Simulation summary

the clean TiN(100) surface with an adsorbed In_5 cluster (lowest form found, unreacted with the surface) was studied in DFT (PBEsol) (remark: the same calculation in r2SCAN+rVV10 missed its lab check; a larger cell may hold a lower, longer shape), where its energy released per atom when isolated adatoms aggregate into the cluster (positive if exothermic) equals 0.61 eV, its energy required to detach a single atom from the cluster onto the bare surface as an isolated adatom equals 0.48 eV, its per-atom atomisation energy of the adsorbed cluster into gas-phase atoms, leaving the clean slab equals 2.48 eV and its fragmentation energy into adsorbed clusters of 3 and 2 atoms equals 0.77 eV.
Within r2SCAN+rVV10, a cluster of 5 copper atoms on the (101) face of α-cristobalite SiO2 bearing 4.9 silicon-hydrogen bonds per square nanometer (lowest form found, unreacted with the surface) (remark: this method missed its lab check; rests on an intact structure that is metastable against reacting with the surface) is found to have an energy released per atom when isolated adatoms aggregate into the cluster (positive if exothermic) of 1.89 eV, an energy required to detach a single atom from the cluster onto the bare surface as an isolated adatom of 2.42 eV, an energy per atom relative to the bulk metal of 1.89 eV, a per-atom atomisation energy of the adsorbed cluster into gas-phase atoms, leaving the clean slab of 2.25 eV and a fragmentation energy into adsorbed clusters of 3 and 2 atoms of 2.63 eV.
Ta_2 supported on CH3-passivated Si(111), every top-layer Si atom capped by a single CH3 (lowest form found, unreacted with the surface) was studied in r2SCAN+rVV10 (remark: this method missed its lab check; may include a change of the surface itself; rests on an intact structure that is metastable against reacting with the surface; a lower structure may have been missed), where its energy released per atom when isolated adatoms aggregate into the cluster (positive if exothermic) equals 2.22 eV and its energy required to detach a single atom from the cluster onto the bare surface as an isolated adatom equals 4.44 eV.
Within DFT (PBEsol), the clean α-Al2O3(0001) surface with an adsorbed W_5 cluster (lowest form found, unreacted with the surface) (remark: the same calculation in r2SCAN+rVV10 missed its lab check) is found to have an energy released per atom when isolated adatoms aggregate into the cluster (positive if exothermic) of 3.50 eV, an energy required to detach a single atom from the cluster onto the bare surface as an isolated adatom of 4.27 eV, an energy per atom relative to the bulk metal of 3.10 eV, a per-atom atomisation energy of the adsorbed cluster into gas-phase atoms, leaving the clean slab of 6.05 eV and a fragmentation energy into adsorbed clusters of 3 and 2 atoms of 5.22 eV.
a 5-atom Mn cluster on bare cubic TaN(100), distorted (lowest form found, unreacted with the surface) was studied in DFT (PBEsol) (remark: the same calculation in r2SCAN+rVV10 missed its lab check; rests on an intact structure that is metastable against reacting with the surface; a soft, vacancy-free slab, unlike the real crystal), where its energy released per atom when isolated adatoms aggregate into the cluster (positive if exothermic) equals 0.88 eV, its energy required to detach a single atom from the cluster onto the bare surface as an isolated adatom equals 1.51 eV and its fragmentation energy into adsorbed clusters of 3 and 2 atoms equals 1.77 eV.
Within DFT (PBEsol), adsorbed Mo cluster of size n = 3 on Ru(0001) (lowest form found, unreacted with the surface) (remark: the same calculation in r2SCAN+rVV10 missed its lab check) is found to have an energy released per atom when isolated adatoms aggregate into the cluster (positive if exothermic) of 0.05 eV, an energy required to detach a single atom from the cluster onto the bare surface as an isolated adatom of 0.30 eV, an energy per atom relative to the bulk metal of 0.97 eV and a per-atom atomisation energy of the adsorbed cluster into gas-phase atoms, leaving the clean slab of 6.15 eV.
Within RPBE, adsorbed Al cluster of size n = 4 on Ti(0001) (lowest form found, unreacted with the surface) (remark: the same calculation in r2SCAN+rVV10 missed its lab check; a larger cell may hold a lower, longer shape; the slab's magnetism may be an artefact) is found to have an energy released per atom when isolated adatoms aggregate into the cluster (positive if exothermic) of 0.21 eV, an energy required to detach a single atom from the cluster onto the bare surface as an isolated adatom of 0.31 eV, an energy per atom relative to the bulk metal of -0.31 eV, a per-atom atomisation energy of the adsorbed cluster into gas-phase atoms, leaving the clean slab of 3.47 eV and a fragmentation energy into adsorbed clusters of 2 and 2 atoms of 0.51 eV.
Within rev-vdW-DF2, a 6-atom Ag cluster on a free monolayer of MoS2, with one top S in 16 missing (lowest form found, unreacted with the surface) (remark: the same calculation in r2SCAN+rVV10 missed its lab check; each separated part has a vacancy of its own) is found to have an energy released per atom when isolated adatoms aggregate into the cluster (positive if exothermic) of -0.42 eV, an energy required to detach a single atom from the cluster onto the bare surface as an isolated adatom of -0.31 eV, a fragmentation energy into adsorbed clusters of 4 and 2 atoms of 0.35 eV and a fragmentation energy into adsorbed clusters of 3 and 3 atoms of -0.43 eV.
Within RPBE, adsorbed Mo cluster of size n = 4 on Cu(100) (lowest form found, unreacted with the surface) (remark: the same calculation in r2SCAN+rVV10 missed its lab check) is found to have an energy released per atom when isolated adatoms aggregate into the cluster (positive if exothermic) of 1.83 eV, an energy required to detach a single atom from the cluster onto the bare surface as an isolated adatom of 2.74 eV, an energy per atom relative to the bulk metal of 1.65 eV, a per-atom atomisation energy of the adsorbed cluster into gas-phase atoms, leaving the clean slab of 4.01 eV and a fragmentation energy into adsorbed clusters of 2 and 2 atoms of 1.86 eV.